At the r²SCAN with semicore states level, an O atom (bonded to 2 In, 1 Ga and 1 Zn at 1.87 to 2.20 Å) in amorphous 2:1:3 indium-gallium-zinc oxide (pristine structure from quench run 4) (remark: such values missed their lab check; a learned potential made the glass) shows a ¹⁷O C_Q of 2.66 MHz.
At the r2SCAN level, N at an interstitial site next to a vacancy on the Al sublattice in rhombohedral Al<sub>5</sub>Mo (space group R-3c) (vacant Al 18e position) (remark: probably only metastable against splitting into two defects) shows a ΔV<sub>rel</sub>, 192-site supercell of 2.8 Å³, a minimum interatomic distance between the defect atom and Al of 1.83 angstrom and a N–vacancy-centre distance of 1.72 angstrom.
At the r²SCAN+rVV10//rev-vdW-DF2 level, the elementary step *PH<sub>3</sub> → *PH<sub>2</sub> + *H on tetragonal-phase MoSi<sub>2</sub>(110) with mixed Mo/Si termination (remark: not checked against measurements) shows a reaction energy with each species adsorbed separately of 0.13 eV.
At the rev-vdW-DF2 level, GaMe3 adsorbed on bare Re(0001) (coverage 0.95 per nm², intact) (remark: the same calculation in r2SCAN+rVV10 missed its lab check; at best metastable, as a reacted form is lower in r2SCAN+rVV10) shows an E<sub>ad</sub> (negative values indicate attraction to the surface) of -1.48 eV.
According to PBEsol on rescaled r²SCAN geometries, a free-standing 0.79 nm diameter [110] nanowire of OsSi (space group Pm-3m) (16 atoms per repeat, as Os8Si8, 300 K, current along the wire) (remark: not checked against measurements) has a Sharvin conductance at a Fermi-level offset of -0.2 eV of 7.62 G₀, a Sharvin conductance at a Fermi-level offset of -0.1 eV of 6.67 G₀, a Sharvin conductance at a Fermi-level offset of +0.1 eV of 5.71 G₀ and a Sharvin conductance at a Fermi-level offset of +0.2 eV of 5.30 G₀.
At the RPBE//rev-vdW-DF2 level, the reaction Si3H8* → SiH3SiH2* + SiH3* on Si-terminated CoSi2(111) precovered with 0.7 iPr-dad per nm² (1.49 nm² cell, iPr-dad: 1,4-diisopropyl-1,4-diazabutadiene) (remark: the clean surface's cell may differ in width) shows a transition-state destabilisation relative to the clean surface, both energies referenced to the gas (positive = less stable) of 0.11 eV.
According to DD-PBE0 on HSE06 geometries, a substitutional Cl impurity at the C site next to a substitutional N impurity at the C site in 4H-carborundum (4H polytype, charge -1, spin 1/2, on the hexagonal site of C and the hexagonal site of C, about C1 symmetry, nucleus: N with 3 Si at 1.75 to 1.78 Å, part of the defect, 3.54 Å from the atom with the most spin) has an a<sub>iso</sub>(¹⁴N) of 1.34 MHz, a nitrogen-14 anisotropic hyperfine parameter (A∥ − a)/2 of 0.08 MHz, a ¹⁴N nuclear quadrupole coupling constant of -2.13 MHz and a Voronoi spin population of the atom of 0.003 electrons.
According to r²SCAN+rVV10, the etch step (*Ge)2(*GeH)Ge• + COF2(g) → (*Ge)2(*GeH)GeF + COF(g) (the dangling bond taking F from COF2) on Ge(100)-(2×1):H with one H per dimer atom (lateral cell size: 1.28 nm²) (remark: this method missed its lab check on barriers; semilocal DFT tends to lower or remove radicals' barriers) has a reaction barrier measured from the adsorbed initial state of 1.20 eV, a transition-state energy relative to the separated reactants of 0.97 eV, an activation energy of the reverse reaction starting from the adsorbed products of 0.84 eV and an effective barrier (largest energy rise from an earlier to a later state along the pathway, including desorption) of 1.20 eV.
According to r²SCAN+rVV10 on rescaled r²SCAN geometries, He trapped at a vacancy of Si in ZrSi2 (space group Cmcm) (the lowest of the inequivalent Si sites) (remark: not checked against measurements) has a log₁₀ c<sub>v</sub> for 50% He trapping at 100 °C (c<sub>v</sub> in vacancies per host atom) of -26.1, a log₁₀ c<sub>v</sub> for 50% He trapping at 400 °C (c<sub>v</sub> in vacancies per host atom) of -15.0 and a log₁₀ c<sub>v</sub> for 50% He trapping at 800 °C (c<sub>v</sub> in vacancies per host atom) of -9.9.
At the HSE06 level, a substitutional Sn impurity at the Ga site next to a Zn-on-Ga antisite defect in monoclinic indium gallium zinc oxide (space group P2/m) (Ga and Zn ordered in rows, charge +1, spin 1/2, about C1 symmetry, nucleus: O with 2 Ga at 1.90 to 2.15 Å and 2 Zn at 1.97 to 2.02 Å, 2.65 Å from the atom with the most spin) shows a ¹⁷O HFC principal value A<sub>ii</sub> (lowest in magnitude) of -0.79 MHz, an intermediate-magnitude principal value of the ¹⁷O hyperfine tensor of -0.86 MHz, an oxygen-17 hyperfine interaction tensor eigenvalue farthest from zero of -29.2 MHz and a core-polarization contribution to the ¹⁷O isotropic hyperfine coupling constant of 7.79 MHz.
At the HSE06 on r²SCAN+rVV10 geometries level, polar orthorhombic (Pca21) HfO2 with Gd on 6.25% of the cation sites and compensating vacancies on 1.56% of the O sites ((111) film at +1% biaxial strain, one quasi-random Hf30Gd2O63 cell, uniform polarization reversal with oxygen crossing the cation planes, through Pbcm) (remark: not checked against measurements) shows a ΔE<sub>sw</sub> (switching barrier) of 191.0 meV per formula unit.
At the HSE06 level, a substitutional Al impurity at the Ga site next to a substitutional Cd impurity at the Ga site in gallium mononitride (charge 0, spin 1/2, about Cs symmetry, nucleus: Ga with 4 N at 1.94 to 1.95 Å, 1.95 Å from the atom with the most spin) shows an e²qQ/h for ⁶⁹Ga of 13.9 MHz, a quadrupole asymmetry parameter of 0.07, a Voronoi spin population of the atom of -0.004 electrons, a site-projected net spin of s character (PAW sphere) of -0.005 electrons, a p-orbital spin population in the atom's PAW sphere of -0.009 electrons and a d-projected spin magnetization within the atom's PAW sphere of 0.009 electrons.